compound & symmetry & system & functional & remark & result \\
\hline
Y2LuAu5 & Amm2 & - & HSE06 & - & density of states within about 0.4 eV of the Fermi level 0.455 states/eV per atom \\
orthorhombic Cs$_2$KRbAs$_6$ & Fmm2, orthorhombic & - & TASK & - & hole mass (harmonic mean over directions) 0.787 m_e \\
trigonal Sn$_2$As$_2$Te$_5$ & P$\bar{3}$m1, trigonal & Te-site Bi ($\mathrm{Bi_{Te}}$) (next to 3 As), 1 in 20 & LDA & doubtful: it includes the strain energy of another functional's geometry & substitution energy -0.1 eV \\
MgCd2Zn4S7 & Cm & neutral S vacancy (site 6 of 7), 28-atom cell & HSE06 & - & calculated widest gap near the Fermi level 2.383 eV; calculated gap between filled and empty levels 2.383 eV \\
rhombohedral NiCuAl$_2$ & R3m, rhombohedral & - & MACE-MPA-0 (machine-learned potential) & - & shear modulus (Hill average) 40.73 GPa; Young's modulus (Hill average) 109.4 GPa; elastic constant C11 155.2 GPa; elastic constant C12 94.81 GPa; elastic constant C13 81.55 GPa; elastic constant C33 228.5 GPa \\
orthorhombic TiSiC$_2$ (010) surface & Pmc2$_1$, orthorhombic & 11.9 Å film & HSE06 & - & surface energy 2.3 J/m² \\
BaCo2Ge2 & I4/mmm & (100) surface, 7.9 Å film & PBEsol & - & mean distance to the nearest neighbour 2.479 Å; distance between the film's outermost nuclei 5.404 Å; shortest distance between two atoms 2.236 Å \\
rhombohedral CsCrTe$_2$ & R$\bar{3}$m, rhombohedral & - & HSEsol & - & net moment 0.8 μB per atom \\
Ta$_4$Mo & - & (001)-oriented slab, about 8 Å thick ({100} on the underlying cubic axes) & HSE06 & - & density of states within about 0.2 eV of the Fermi level 0.701 states/eV per atom \\
monoclinic In$_3$Se$_4$ & C2/m, monoclinic & - & r2SCAN+D3(BJ) & - & density of states within about 0.4 eV of the Fermi level 0.166 states/eV per atom \\
rhombohedral BaNiCu$_2$ (11$\bar{2}$0) surface & R3m, rhombohedral & 4.2 Å film & MS0 & doubtful: it includes the strain energy of another functional's geometry & surface energy 0.9 J/m² \\
cubic MgScNiCu (110) surface & F$\bar{4}$3m, cubic & 6.6 Å film & r2SCAN & - & mean distance to the nearest neighbour 2.604 Å; distance between the film's outermost nuclei 4.562 Å; shortest distance between two atoms 2.494 Å \\
ScS & P63/mmc & Y substituting for Sc, 1 in 18 & HSE06 & doubtful: it includes the strain energy of another functional's geometry & substitution energy 0.1 eV \\
cubic CaMgAgGa (110) surface & F$\bar{4}$3m, cubic & 7.3 Å film & HSEsol & - & work function 3.6 eV \\
monoclinic BaIn$_2$As$_2$ & P2/m, monoclinic & As-site Sn ($\mathrm{Sn_{As}}$) (site 2 of 4), 1 in 16 & r2SCAN & - & lattice constant a 10.36 Å; lattice constant b 4.371 Å; lattice constant c 13.51 Å; mean distance from the doped site to its 3 nearest neighbours 2.787 Å; change in volume per atom 1.318 % \\
tetragonal CsAgCdTe$_2$ & I$\bar{4}$m2, tetragonal & Cd-site Al ($\mathrm{Al_{Cd}}$), 1 in 5 & mBEEF & - & substitution energy 1.0 eV \\
cubic HfIrCuAl (110) surface & F$\bar{4}$3m, cubic & 8.8 Å film & HSE06 & - & work function 4.1 eV \\
1T-hafnium(IV) sulfide & - & atomically thin sheet, 2 layers & LDA & - & mean electron mass 0.43 electron masses \\
orthorhombic At (astatine) & Cmce, orthorhombic & atomically thin sheet, 4 layers & HSE12s & - & electron affinity 4.8 eV \\
trigonal K$_2$PdF$_6$ (potassium hexafluoropalladate(IV)) & P$\bar{3}$m1, trigonal & neutral K vacancy defect ($\mathrm{Vac_{K}}$), 27-atom cell & AM05 & - & net spin moment of the cell 0.996 μB; largest spin moment on one atom 0.134 μB \\
Hf2MoPtSi2 & Pmn21 & - & PET-MAD-S 1.6 (machine-learned potential) & without LO-TO splitting & top optical phonon 396 cm⁻¹ \\
rhombohedral Ti$_2$GaN (11$\bar{2}$0) surface & R3m, rhombohedral & 4.4 Å film & HISS & - & work function 3.5 eV \\
rhombohedral HfZr$_3$NbN$_5$ & R3m, rhombohedral & - & PBEsol & - & density of states within about 0.4 eV of the Fermi level 0.329 states/eV per atom \\
orthorhombic TiVO$_4$ (010) surface & Imm2, orthorhombic & 3.8 Å film & LDA+U & doubtful & net moment 0.2 μB per atom \\